When Se on O's site in α-Al2O3 [R-3c] (neutral, averaged over directions) is calculated with PBEsol (partly with r²SCAN force constants) + T-matrix and Boltzmann transport (remark: the same calculation in r2SCAN missed its lab check), the defect concentration nd that lowers κL by 10% at 300 K is 2.2e+19 cm^-3 and the defect concentration nd that lowers κL by 50% at 300 K is 3.6e+20 cm^-3.

When Cd_In in indium(III) phosphide (charge state -1, free-carrier scattering neglected) is calculated with PBEsol (partly with r²SCAN force constants) + T-matrix and Boltzmann transport (remark: the same calculation in r2SCAN missed its lab check on dopants that give free carriers; the defect's scattering is probably a little low), the defect concentration nd that lowers κL by 10% at 300 K is 2.6e+19 cm^-3 and the defect concentration nd that lowers κL by 50% at 300 K is 4.9e+20 cm^-3.

We ran HSE06 (partly with r²SCAN force constants) + T-matrix and Boltzmann transport on Mg_i in 4H-silicon carbide [P63mc, no. 186] (4H polytype, +2 charge state, free-carrier scattering neglected, directionally averaged) (remark: the same calculation in r2SCAN missed its lab check on dopants that give free carriers; the defect's scattering is probably a little low; from a small supercell, whose images affect the defect strongly) and found that its defect concentration nd that lowers κL by 10% at 300 K is 1e+19 cm^-3 and its defect concentration nd that lowers κL by 50% at 300 K is 2.2e+20 cm^-3.

When O_i in aluminum antimonide (charge state -2, free-carrier scattering neglected) is calculated with r²SCAN + T-matrix and Boltzmann transport (remark: this method missed its lab check on dopants that give free carriers; the defect's scattering is probably a little low), the defect concentration nd that lowers κL by 10% at 300 K is 1.9e+18 cm^-3 and the defect concentration nd that lowers κL by 50% at 300 K is 2.7e+19 cm^-3.